At the DFT-HSE06 level, the Dy-Ag-Sn compound DyAgSn in P6_3mc, no. 186 shows a spin polarisation in the vicinity of the Fermi level of -85.65 % and a largest single-site spin moment (m_max) of 4.607 μB.
According to LDA (VWN), a freestanding sheet of MnAlTe4 (manganese aluminum telluride) in P2/m, no. 10 (2 layers) has a spin polarisation in the vicinity of the Fermi level of 5.70 % and a largest single-site spin moment (m_max) of 3.009 μB.
According to DFT-r2SCAN, a neutral Co monovacancy (VCo) in CoHfF6 (cobalt hafnium fluoride) in Fm-3m, no. 225 (32-atom cell) has a spin polarisation in the vicinity of the Fermi level of -69.94 %, a net spin magnetisation per cell of 11 μB and a largest single-site spin moment (m_max) of 3.089 μB.
According to DFT-PBEsol, Bi substituting for Si (site 1 of 3) in VNi2Si3 in P-4m2 (8.33% Bi) has a spin polarisation in the vicinity of the Fermi level of 9.02 %.
At the DFT-HSE06 level, a (100) slab of Co-Ag-Cu compound Co2AgCu in I4/mmm, no. 139 (3.6 Å film) (remark: doubtful) shows a spin polarisation in the vicinity of the Fermi level of 5.87 %.
At the DFT-r2SCAN level, ordered Hf0.75Ti0.25Au in Fmm2, no. 42 shows a spin polarisation in the vicinity of the Fermi level of 15.40 %, a G_H of 44.16 GPa, a VRH Young's modulus of 120.8 GPa, a ν_VRH of 0.367, a longitudinal acoustic velocity (polycrystalline average) of 3.722 km/s and a S-wave velocity of the polycrystalline material of 1.704 km/s.
According to DFT-r2SCAN, the (001) surface of Fe3Co2Ni7 in C2 (18.1 Å film) (remark: doubtful) has a spin polarisation in the vicinity of the Fermi level of -59.69 %.
At the DFT-r2SCAN level, Cr on the vanadium site (Cr_V) in Ti5VN3 (titanium vanadium nitride) in Cmmm, no. 65 (1 in 4) shows a spin polarisation in the vicinity of the Fermi level of 3.84 %.
At the DFT-PBEsol level, the (010) surface of EuIrSn2 in Cmcm (11.0 Å film) shows a spin polarisation in the vicinity of the Fermi level of 69.51 % and a largest single-site spin moment (m_max) of 6.831 μB.
At the DFT-r2SCAN level, a neutral Fe-on-Ti antisite in Ti3FeAl3Si2 in P31m (27-atom cell) shows a spin polarisation in the vicinity of the Fermi level of -14.55 % and a largest single-site spin moment (m_max) of 2.747 μB.
At the DFT-PBEsol level, the CoAg2Ba2O2Se2 (100) surface in I4/mmm, no. 139 (8.1 Å film) shows a spin polarisation in the vicinity of the Fermi level of -56.68 % and a largest single-site spin moment (m_max) of 2.120 μB.
According to DFT-r2SCAN, a (100) slab of GdCu2Si2 (gadolinium copper silicide) in I4/mmm, no. 139 (7.9 Å film) has a spin polarisation in the vicinity of the Fermi level of 27.45 % and a largest single-site spin moment (m_max) of 6.941 μB.
At the HSEsol level, a thin (110)-oriented layer of TiCo2Si (titanium cobalt silicide) (about 8 Å thick, with Rh for the outermost Co) shows a spin polarisation in the vicinity of the Fermi level of 5.16 %.
At the DFT-PBEsol level, a neutral H interstitial (H_i) in Ta-Mo-Rh-Co compound TaMoRh3Co3 in P-6m2, no. 187 (24-atom cell) shows a spin polarisation in the vicinity of the Fermi level of -1.79 %, a net spin magnetisation per cell of 2.704 μB and a largest single-site spin moment (m_max) of 0.347 μB.
According to DFT-r2SCAN, a (110) slab of Co-Pt-Zn compound Co4Pt5Zn in P4/mmm, no. 123 (5.7 Å film) (remark: doubtful) has a spin polarisation in the vicinity of the Fermi level of -53.37 %.
According to DFT-r2SCAN, a (110) slab of Ir-Co-Ga compound IrCo2Ga in F-43m, no. 216 (4.1 Å film) (remark: doubtful) has a spin polarisation in the vicinity of the Fermi level of -29.70 %.
At the DFT-r2SCAN level, a (100) slab of Mn-Ni-Cu compound MnNiCu2 in I-4m2, no. 119 (3.6 Å film) (remark: doubtful) shows a spin polarisation in the vicinity of the Fermi level of -12.15 %.
According to DFT-PBEsol, the (311) surface of L12 FePd3 in Pm-3m (5.8 Å film) (remark: doubtful) has a spin polarisation in the vicinity of the Fermi level of -45.28 %.
At the DFT-r2SCAN level, the (001) surface of HoAu2 in I4/mmm (4.5 Å film) shows a spin polarisation in the vicinity of the Fermi level of -72.92 % and a largest single-site spin moment (m_max) of 3.688 μB.
At the DFT-PBEsol level, the (10-10) surface of Zr3Mn3Ge2Si in P-62m (5.7 Å film) shows a spin polarisation in the vicinity of the Fermi level of -27.66 % and a largest single-site spin moment (m_max) of 2.696 μB.
According to HSE12s, the Co-Ag-Cu compound Co2Ag2Cu3 in Cm, no. 8 (remark: doubtful: the run may have ended in a false, metastable or unconverged electronic or spin state) has a spin polarisation in the vicinity of the Fermi level of -15.68 % and a largest single-site spin moment (m_max) of 2.040 μB.
At the DFT-r2SCAN level, the (11-20) surface of VSnO2 in R-3m (7.6 Å film) (remark: doubtful) shows a spin polarisation in the vicinity of the Fermi level of 71.37 %.
According to DFT-r2SCAN, Ir2Ni5Pt7Ag2 in I-42m has a spin polarisation in the vicinity of the Fermi level of -32.11 %.
At the DFT-r2SCAN level, a (010) slab of Sc-Ir-Co compound Sc6IrCo5 in Cmmm, no. 65 (13.1 Å film) (remark: doubtful) shows a spin polarisation in the vicinity of the Fermi level of -15.81 %.
According to DFT-r2SCAN, L12 PtNi3 in Pm-3m (remark: doubtful: the average over energy may be far from the value at the Fermi level itself, and can even change the other way) has a spin polarisation in the vicinity of the Fermi level of -72.08 %.
According to DFT-PBEsol, the (110) surface of NdCu2In in Fm-3m (4.7 Å film) has a spin polarisation in the vicinity of the Fermi level of 68.61 % and a largest single-site spin moment (m_max) of 3.420 μB.
According to DFT-PBEsol, a (110) slab of Rh2NiGe (rhodium nickel germanide) in Fm-3m, no. 225 (4.2 Å film) (remark: doubtful) has a spin polarisation in the vicinity of the Fermi level of -50.14 %.
At the DFT-r2SCAN level, Fe substituting for Rh in TiRhCo2 in P4/mmm (1 in 8) shows a spin polarisation in the vicinity of the Fermi level of -81.13 % and a largest single-site spin moment (m_max) of 2.379 μB.
According to DFT-PBEsol, Ir on the Ni site (IrNi) (site 1 of 2) in SrNi4O8 (strontium nickel oxide) in R-3m, no. 166 (1 in 8) (remark: doubtful) has a spin polarisation in the vicinity of the Fermi level of 36.17 % and a net spin magnetisation per cell of 2.901 μB.
At the BEEF-vdW level, MgCoCuO3 (magnesium cobalt copper oxide) in Pmn2_1, no. 31 (remark: doubtful) shows a spin polarisation in the vicinity of the Fermi level of -45.72 %.
According to DFT-r2SCAN, Li on the Ni site (LiNi) (site 2 of 2) in Co-Ni-Al compound CoNi3Al4 in Pmmm, no. 47 (1 in 12) has a spin polarisation in the vicinity of the Fermi level of -10.80 % and a largest single-site spin moment (m_max) of 1.011 μB.
At the r2SCAN+rVV10 level, a freestanding sheet of CoSeBr in Pmmn, no. 59 (1 layer) (remark: doubtful) shows a spin polarisation in the vicinity of the Fermi level of 33.85 %.